First-principles data

At the PBE+U level, orthorhombic GdFe8AsP4 (space group Pmmn) shows a volume of 12.6 Å³/atom.
According to SevenNet-0 (machine-learned potential), tetragonal BaTi2HfO6 (space group P4/mmm) has a volume of 12.2 Å³/atom.